Calculated properties

When SrCoOsO6 (P312) is calculated with r2SCAN+U, the field gradient's asymmetry (Co) is 0.36.

We ran r2SCAN with HSE06 band edges on Sn on Bi's site in Bi3ScO6 (R-3) (in the growth that favours it most) and found that its formation energy with Fermi level in mid gap is 0.93 eV.

When the 197Au Mössbauer spectrum of Au1 Ga3 Y3 (C2/m) is calculated with DFT (r2SCAN), the quadrupole splitting (Au) is 2.34 mm/s, the field gradient Vzz (Au) is 21.9 ×10²¹ V/m² and the field gradient's asymmetry (Au) is 0.20.

When C1 Fe1 Y2 Zn1 (P4/mmm) is calculated with DFT (r2SCAN) (remark: The state that began with all its spins parallel has moments of quite other sizes, and lies 180 meV per spin above this order in r2SCAN, which is far more than in the model. So its spins don't follow the model, and none of these values can be relied on), the mean spins by Hirshfeld partitioning (Fe) is 2.05 μB.

When holes in Bi4 S1 Te5 (Cm) is calculated with HSE06 with spin–orbit coupling, the Seebeck coefficient at 900 K (doping 1e+18 per cm³) is -5 μV/K, the Seebeck coefficient at 900 K (doping 1e+19 per cm³) is 16 μV/K and the Seebeck coefficient at 900 K (doping 1e+21 per cm³) is 98 μV/K.

We ran DFT (r2SCAN) on the 197Au Mössbauer spectrum of Au1 Ga1 Sn1 (P-1) and found that its quadrupole splitting (Au) is -0.92 mm/s, its field gradient Vzz (Au) is -7.85 ×10²¹ V/m² and its field gradient's asymmetry (Au) is 0.84.

When Au1 Cu2 Ga1 Se4 (I-42m) is calculated with DFT (r2SCAN), the quadrupole coupling size (Au) is 53.8 MHz and the highest NQR line (Au) is 26.9 MHz.

We ran DFT (r2SCAN) on Ca1 Co1 N3 (C2/m) and found that its rms displacement along one axis at 298 K (Ca) is 0.098 Å, its rms displacement along one axis at 298 K (Co) is 0.102 Å and its rms displacement along one axis at 298 K (N) is 0.115 Å.

We ran hybrid DFT (HSE06) on Cl3 I2 Rb6 (C2/m) and found that its computed least direct gap is 0.83 eV and its computed band gap with spin-orbit coupling is 0.60 eV.

We ran r2SCAN+rVV10 on the 193Ir Mössbauer spectrum of B1 Ba1 Ir1 (P4/nmm) and found that its quadrupole splitting (Ir) is 5.33 mm/s, its field gradient Vzz (Ir) is 34.6 ×10²¹ V/m² and its field gradient's asymmetry (Ir) is 0.00.

We ran r2SCAN with HSE06 band edges on an Oᵢ center in Ga1 In1 O3 (R-3) (in the growth limit that most favours this defect) and found that its formation energy with Fermi level at valence band top (charge +3) is 0.93 eV.

When Ca1 Cl6 Mn2 (C2/m) is calculated with r2SCAN+U+rVV10, the magnetisation is 0.53 T.

We ran hybrid DFT (HSE06) on Fe3(AsO4)2(O2)4 (P-1) and found that its computed band gap is 1.12 eV.

We ran DFT (r2SCAN) on Ir1 Ni4 Pt3 (C2/m) and found that its field gradient Vzz (Ir) is 6.02 ×10²¹ V/m², its field gradient's asymmetry (Ir) is 0.16, its quadrupole coupling size (Ir) is 119 MHz and its highest NQR line (Ir) is 59.7 MHz.

We ran G₀W₀@HSE06 on AgIO3 (Pca21) (on the r2SCAN+rVV10 structure) and found that its computed least direct gap is 5.00 eV. In experiments on AgIO3 (Pca21), the band gap is 3.4 eV (approximate value).

When Br4 Cl3 Cs8 (C2/m) is calculated with r2SCAN+rVV10 shifted to the HSE06 gap, the refractive index at 589 nm (along b) is 1.40, the refractive index at 589 nm (perpendicular to the bc plane) is 1.41 and the refractive index at 589 nm (along c) is 1.44.

We ran DFT (r2SCAN) on Au1 Ir1 Rh2 (P4/mmm) and found that its field gradient Vzz (Ir) is -6.00 ×10²¹ V/m², its field gradient's asymmetry (Ir) is 0.00, its quadrupole coupling size (Ir) is 118 MHz and its highest NQR line (Ir) is 59.2 MHz.

We ran r2SCAN with spin–orbit coupling on P1 Ru2 V1 (Cmcm) and found that its orbital moments (spins along a, V) is -0.005 μB.

When gallium phosphate (0001) on an ilmenite-type calcium stannate (0001) substrate is calculated with r2SCAN+rVV10, the work of separation is 1.89 J/m² and the interface dipole is 3.07 eV.

We ran r2SCAN with spin–orbit coupling on 3R-Ta2CS2 (R-3m) (remark: The undoped crystal's own electrons and holes change the coefficient by 10 μV/K or more up to 10²¹ per cm³ at 300 K, up to 10²¹ at 600 K and up to 10²¹ at 900 K, and the second set's often at heavier doping and lower temperature too. Those values, of which some even have their sign reversed, hang on the overlap, and on giving electrons and holes the same relaxation time. r2SCAN can close a real gap) and found that its undoped Seebeck coefficient (c, 300 K) is 6 μV/K and its undoped Seebeck coefficient (c, 900 K) is 15 μV/K.

When holes in Pb1 Sn1 Te2 (R3m) is calculated with r2SCAN with spin–orbit coupling (remark: The undoped crystal's own electrons and holes change the coefficient by 10 μV/K or more up to 10¹⁹ per cm³ at 300 K, up to 10²⁰ at 600 K and up to 10²⁰ at 900 K, and the second set's often at heavier doping and lower temperature too. Those values, of which some even have their sign reversed, hang on the gap, and on giving electrons and holes the same relaxation time. r2SCAN usually makes a gap too narrow. HSE06 gives these bands a gap of 0.16 eV), the Seebeck coefficient at 600 K (doping 1e+19 per cm³) is 6 μV/K.

We ran hybrid DFT (HSE06) on Br6 Cr1 Sn1 Tl2 (P-1) and found that its computed band gap is 2.03 eV.

We ran DFT (r2SCAN) on the 197Au Mössbauer spectrum of Ag1 Au1 Se1 (Cmcm) and found that its quadrupole splitting (Au) is -4.16 mm/s, its field gradient Vzz (Au) is -38.4 ×10²¹ V/m² and its field gradient's asymmetry (Au) is 0.34.

When holes in Ba3Se2S (P-3m1) is calculated with HSE06 with spin–orbit coupling, the highest power factor over relaxation time (with a coefficient of at least 100 microvolt per K, 300 K) is 10 ×10¹⁰ W/(m K² s).